Computed values

With DFT (PBEsol), we obtain for Co diffusion in Ru (bulk) (remark: the same calculation in r2SCAN missed its lab check) an activation energy including any defect formation of 5.19 eV.